YNbO4 in P2/c, started as Pc
functional: GGA-PBEsol
computed band gap Eg: 3.34 eV
lab value: YNbO4 (C2/c): band gap 4.1 eV

SiO2 in C2221, -4.5% biaxial strain in the (100) plane, other dimensions held
functional: GLLB-SC
computed band gap Eg: 9.97 eV
lab value: unstrained SiO2 (amorphous, fused silica): band gap 9.0 eV (298 K)

cubic Cs₂AgAlCl₆ in Fm-3m
functional: PBE0
computed band gap Eg: 4.42 eV

MgZnO2 in R3m
functional: RPBE
computed band gap Eg: 1.66 eV
lab value: Mg0.5Zn0.5O (alloy): band gap 4.5 eV (film)

tetragonal ordered Hf₀.₈Zr₀.₂N in I4/m, -0.8% biaxial strain in the (001) plane
functional: GGA-PBEsol
computed band gap Eg: 0.00 eV

monoclinic RbKRe₄As₄ in C2/m
functional: LDA
computed band gap Eg: 0.00 eV

ScBiO3 in P63/mmc
functional: LDA
computed band gap Eg: 1.73 eV

monoclinic W₃MoS₄Se₄ in Pm
functional: r2SCAN+rVV10
computed band gap Eg: 0.81 eV

monoclinic Si₂GeO₆ in C2
functional: HSE06@PBE
computed band gap Eg: 6.48 eV

hexagonal AuInO₂ in P6₃/mmc
functional: r²SCAN
computed band gap Eg: 0.28 eV

tetragonal ordered Hf₀.₂₅Zr₀.₇₅O₂ in P-4m2
functional: HSE06@PBE
computed band gap Eg: 6.14 eV

rhombohedral CoNi₃Si₄ in R3, +1% biaxial strain in the (0001) plane
functional: GGA-PBE
computed band gap Eg: 0.00 eV

tetragonal ordered Hf₀.₇₅Zr₀.₂₅O₂ in P-4m2, +1% biaxial strain in the (110) plane
functional: GGA-PBE
computed band gap Eg: 4.33 eV

cubic HfNb₂ in Fd-3m
functional: WC
computed band gap Eg: 0.00 eV

hexagonal Ta₂VN₃ in P-6, -2.25% biaxial strain in the (0001) plane
functional: LDA
computed band gap Eg: 0.00 eV

InGaP2 in P3m1
functional: r2SCAN0
computed band gap Eg: 2.16 eV
lab value: InGaP2 (phase not stated): band gap 1.83 eV (p-type layer in tandem cell)

rhombohedral ordered Sc₀.₈Ga₀.₂N in R-3m
functional: GGA-PBEsol
computed band gap Eg: 0.26 eV

cubic CsLiMoS₄ in F-43m
functional: GGA-PBEsol
computed band gap Eg: 1.53 eV

tetragonal Sr₂HfZrO₆ in P4/mmm, at 5 GPa
functional: GGA-PBEsol
computed band gap Eg: 3.47 eV

cubic SrSnO3 in Pm-3m, +1% uniaxial strain along [001]
functional: SCAN
computed band gap Eg: 1.58 eV
lab value: unstrained SrSnO3 (Pnma): band gap 4.0 eV (approximate value)

cubic ordered Al₀.₇₅Ga₀.₂₅Sb in P-43m, -2% biaxial strain in the (001) plane
functional: GGA-PBEsol
computed band gap Eg: 0.38 eV

tetragonal Zr₂SnSiO₈ in I-4m2, +1% biaxial strain in the (001) plane
functional: HSE06@PBE
computed band gap Eg: 5.14 eV

cubic KNbO₃, +2% biaxial strain in the (001) plane, other dimensions held
functional: HSE06@PBE
computed band gap Eg: 3.30 eV

TiIr3O8 in P2/m, +3% uniaxial strain along [001]
functional: GGA-PBEsol
computed band gap Eg: 0.00 eV

monoclinic ordered Hf₀.₅Zr₀.₅S₂ in Pc
functional: HSE06@PBE
computed band gap Eg: 2.09 eV

tetragonal TiO₂ in P4₂/nmc
functional: r²SCAN
computed band gap Eg: 2.94 eV
lab value: TiO2 (phase not stated): band gap 3.2 eV

tetragonal Ba₂HgZnO₄ in P4/mmm, +1% biaxial strain in the (001) plane
functional: PBE+D3
computed band gap Eg: 0.00 eV

HfZrGe2O8 in I-4, +1% uniaxial strain along [110], other dimensions held
functional: HSE06@PBE
computed band gap Eg: 5.79 eV

cubic PtPdSi in P-43m
functional: r²SCAN
computed band gap Eg: 0.00 eV

orthorhombic BaSrMn₂O₅ in Pmc2₁, spins alternating (010) planes
functional: HSE
computed band gap Eg: 2.23 eV

Li8SiGeO8 in Amm2, -1.6% uniaxial strain along [010]
functional: GGA-PBEsol
computed band gap Eg: 4.66 eV

hexagonal ordered Ge₀.₇₅Si₀.₂₅ in P-6m2, +2% uniaxial strain along [0001]
functional: LDA
remark: doubtful: so small a gap may close between the k-points
computed band gap Eg: 0.08 eV